Simulation summary

| compound | system | theory | remark | result |
|---|---|---|---|---|
| amorphous In-Ga-Zn-O (In:Ga:Zn = 3:1:1) | O atom (bonded to 1 In, 1 Ga and 2 Zn at 1.87 to 2.30 Å), undefected host, quenched structure no. 8 | LAK on r2SCAN geometries | such values missed their lab check; a learned potential made the glass; the sign means little, as η is near 1 | quadrupole coupling C_Q of ¹⁷O 1.77 MHz |
| heavily B-doped Si₃Ge (P-4m2) with 0.521% substitution on the Si sublattice (1.9×10²⁰ cm⁻³) | ordered alloy, periodic charge-neutral dopants, site bordering 4 Si, lattice of the undoped alloy from r2SCAN, site point group -42m, no spin-orbit coupling | r²SCAN | not checked against measurements; another form is close in energy, and other methods may prefer it | band velocity relative to the undoped band's (corrected for the array's band folding, at the Fermi surface) 1; spectral weight kept by the unfolded band (at the Fermi surface) 96 %; share of the band on B (at the Fermi surface) 0.8 %; share of the band on the replaced atom before doping (at the Fermi surface) 0.3 % |